Calculated properties

With rVV10, we obtain for trigonal ordered Hf0.2Zr0.8Se2 (P-3m1) a lowest optical phonon frequency at Γ (imaginary shown as negative) of 13.84 cm⁻¹.

With DFT-HSE06, we obtain for tetragonal KCsO (P4/nmm) a lowest optical phonon frequency at Γ (imaginary shown as negative) of -55.67 cm⁻¹.

With DFT-HSE06, we obtain for NiAu2CuSn2 (Immm) (+0.75% uniaxial strain along [001]) a lowest optical phonon frequency at Γ (imaginary shown as negative) of 46.36 cm⁻¹.

With DFT-HSE06, we obtain for tetragonal Ta2CrIr (P4/mmm) a lowest optical phonon frequency at Γ (imaginary shown as negative) of 112.1 cm⁻¹.

Calculations on tetragonal V2NbMo (P4/mmm) with DFT-r2SCAN yield a lowest optical phonon frequency at Γ (imaginary shown as negative) of 116.0 cm⁻¹.

With DFT-PBEsol, we obtain for Ag6In (C2/m) (on the lattice of Ag6Al) a lowest optical phonon frequency at Γ (imaginary shown as negative) of 81.68 cm⁻¹.

With PET-OMat-S (machine-learned potential), we obtain for monoclinic MoPtGe (P21/m) a lowest optical phonon frequency at Γ (imaginary shown as negative) of 80.77 cm⁻¹.

With DFT-HSE06, we obtain for L12 PtPd3 (Pm-3m) (-3% biaxial strain in the (001) plane) a lowest optical phonon frequency at Γ (imaginary shown as negative) of 125.3 cm⁻¹.